Simulation summary

crystal	system	theory	remark	Cu 2p3/2 core-level binding energy relative to E<sub>F</sub> (calibrated against one experimental peak) [eV]	ΔE<sub>B</sub>(Cu 2p3/2) relative to the substrate line [eV]
clean Cu(111) surface	surface Cu atom (bonded to 9 Cu, and to Si of the adsorbate; level with the adsorbate-free surface's top heavy atom; Cu-Cu 2.48 to 2.55 Å, Cu-adsorbate Si 2.26 Å) beside reacted Si(nPr)Cl3 (split into C3H7Cl2Si (on Cu) and Cl (on Cu)), coverage 1.14 per nm²	RPBE ΔSCF on r²SCAN+rVV10 geometries	its lab check passed, but had no case like this; other products may be lower	933.23	0.42